* monoclinic CaMg3Ti4O12 (calcium magnesium titanium oxide) (Pm): rigid-ion Morse (force field) (remark: doubtful: the cell and its end members may not have kept one structure) ΔH_mix relative to CaTiO3 (Pnma) and MgTiO3 (Pnma) 18.02 meV atom⁻¹